When N on O's site next to Sn on Ga's site in InGaZnO4 in P2/m (with its cations ordered, on the O site with 2 Ga + 2 Zn neighbours at a mean 2.03 Å, net spin 1 μB at charge +1 and 0 μB at charge 0, in a metastable form at charge 0) is calculated with HSE06, the charge-state transition level (+1/0) referenced to the VBM is 1.36 eV and the donor ionization energy (+1/0) is 1.66 eV.
When the F–La complex (F_O–La_Hf) in ferroelectric orthorhombic hafnium oxide (most stable configuration of each charge state) is calculated with r²SCAN (remark: not checked against measurements), the charge-state transition level (0/-2) referenced to the VBM is 4.68 eV, the pressure coefficient of ε(0/-2) − EV is 9 meV/GPa and the pressure coefficient of the depth of the (0/-2) charge transition level below the conduction band edge is 2 meV/GPa.
When W on In's site in zinc-blende InP in F-43m (net spin 2 μB at charge +1 and 1 μB at charge 0) is calculated with HSE06, the charge-state transition level (+1/0) referenced to the VBM is 1.19 eV and the donor ionization energy (+1/0) is 0.16 eV.
When an O interstitial (O_i) in B1 lead selenide is calculated with r2SCAN+rVV10 with HSE06 band edges (remark: a lower state may be missing; spin-orbit coupling matters here, and is left out; this method missed its lab check), the charge-state transition level (0/-2) referenced to the VBM is 0.15 eV and the charge-state transition level (0/-2) under the CBM is 0.57 eV.
When Zn on Al's site next to a vacancy of N in wurtzite AlN in P63mc (net spin 0 μB at charge 0 and 1 μB at charge -1) is calculated with HISS (remark: this method missed its lab check), the acceptor ionization energy (0/-1) is 5.47 eV and the charge-state transition level (0/-1) under the CBM is 1.14 eV.
When the Pt–Sb complex (Pt_Si–Sb_Si) in diamond cubic silicon (total spin moment of 1 μB in the 0 charge state and 0 μB in the -1 charge state) is calculated with HSE06 (remark: the spin is unsure), the acceptor ionization energy (0/-1) is 0.92 eV and the charge-state transition level (0/-1) under the CBM is 0.22 eV.
When Mo-substitutional Ga in freestanding ML 2H-MoTe2 is calculated with r2SCAN+rVV10 (remark: such values missed their lab check), the charge-state transition level (-1/-2) referenced to the VBM is 1.30 eV, the charge-state transition level (-1/-2) under the CBM is -0.12 eV and the ε(-1/-2) vs. vacuum is -3.78 eV.
We ran DD-RSH-CAM on substitutional Rh on the Al site (Rh_Al) in luzonite Ga3AlAs4 (atomically ordered alloy) (remark: less sure for a partly filled d or f shell; a lower state may be missing; a charge may not be stable) and found that its charge-state transition level (+1/0) referenced to the VBM is 0.55 eV, its donor ionization energy (+1/0) is 1.34 eV, its acceptor ionization energy (0/-1) is 0.60 eV and its charge-state transition level (0/-1) under the CBM is 1.29 eV.
We ran HSE06 on a Pd interstitial (Pd_i) in HZO in Cmmm (remark: a lower state may be missing; less sure for a partly filled d or f shell; the host's gap may be too narrow; this method missed its lab check) and found that its charge-state transition level (+1/0) referenced to the VBM is 2.93 eV, its donor ionization energy (+1/0) is 2.43 eV, its charge-state transition level (0/-2) referenced to the VBM is 4.73 eV and its charge-state transition level (0/-2) under the CBM is 0.63 eV.
When the P–C complex (P_Si–C_i) in 4H-silicon carbide in P6_3mc (most stable configuration of each charge state) is calculated with HSE06 (remark: not checked against measurements), the acceptor ionization energy (0/-1) is 2.01 eV, the pressure coefficient of ε(0/-1) − EV is 3 meV/GPa and the pressure coefficient of the depth of the (0/-1) charge transition level below the conduction band edge is -1 meV/GPa.
When a H interstitial (H_i) in rhombohedral antimony telluride in R-3m is calculated with HSE06 (remark: an unsure finite-size correction; a lower state may be missing; spin-orbit coupling matters here, and is left out; this method missed its lab check), the charge-state transition level (+1/-1) referenced to the VBM is 0.13 eV.
When substitutional Fe on the Hf site (Fe_Hf) in zircon-type hafnium silicate (total spin moment of 6 μB in the 0 charge state and 5 μB in the -1 charge state) is calculated with r²SCAN (remark: the spin is unsure; this method missed its lab check), the acceptor ionization energy (0/-1) is 0.12 eV and the charge-state transition level (0/-1) under the CBM is 5.87 eV.